Formula; Method; Remark; Result
zinc adatom on palladium (111); r²SCAN+rVV10; "this method missed its lab check on barriers; the slab's magnetism may be an artefact"; Ea for hopping along the fast-diffusion direction 0.131 eV
boron adatom on gold (100); r²SCAN+rVV10; "this method missed its lab check on barriers; the saddle lies beneath the surface"; Ea for hopping along the fast-diffusion direction 0.831 eV
individual Ni adatom on Ru(0001) at +3% (tensile) in-plane biaxial strain; PBEsol; not checked against measurements; Ea for hopping along the fast-diffusion direction 0.409 eV
a single Sb adatom on bare ZrN(100); rev-vdW-DF2; "the same calculation in r2SCAN+rVV10 missed its lab check on barriers; the program warned about an electronic state"; Ea for hopping along the fast-diffusion direction 0.952 eV
hafnium adatom on tungsten (100); PBEsol; the same calculation in r2SCAN+rVV10 missed its lab check on barriers; "Ea for hopping along the fast-diffusion direction 1.378 eV; second-lowest directional hopping barrier for surface diffusion 1.908 eV; activation barrier for atomic exchange between the adatom and the surface layer 1.895 eV"
a single Bi adatom on bare TiC(100); rev-vdW-DF2; the same calculation in r2SCAN+rVV10 missed its lab check on barriers; Ea for hopping along the fast-diffusion direction 0.175 eV
hydrogen adatom on vanadium (110); PBEsol; the same calculation in r2SCAN+rVV10 missed its lab check on barriers; Ea for hopping along the fast-diffusion direction 0.290 eV
antimony adatom on rhodium (100); PBEsol; the same calculation in r2SCAN+rVV10 missed its lab check on barriers; "Ea for hopping along the fast-diffusion direction 1.062 eV; activation barrier for atomic exchange between the adatom and the surface layer 1.739 eV"
single-atom Zr on monolayer h-BN; rev-vdW-DF2; "the same calculation in r2SCAN+rVV10 missed its lab check on barriers; a closer site of lower spin may have been missed"; Ea for hopping along the fast-diffusion direction 0.245 eV
individual Ti adatom on Cu(110) at +3% (tensile) in-plane biaxial strain; RPBE; "not checked against measurements; the adatom is metastable, as it's lower once it enters or rearranges the surface"; "Ea for hopping along the fast-diffusion direction 0.149 eV; second-lowest directional hopping barrier for surface diffusion 1.325 eV; activation barrier for atomic exchange between the adatom and the surface layer 0.169 eV"
Zr_1 on clean InP(110); r²SCAN+rVV10; "this method missed its lab check on barriers; the adatom is metastable, as it's lower once it enters or rearranges the surface; it may sink or react before it hops; it lies within the top layers, so is no ordinary adatom"; Ea for hopping along the fast-diffusion direction 1.578 eV
nickel adatom on magnesium (0001); PBEsol; "the same calculation in r2SCAN+rVV10 missed its lab check on barriers; the adatom is metastable, as it's lower once it enters or rearranges the surface"; Ea for hopping along the fast-diffusion direction 0.103 eV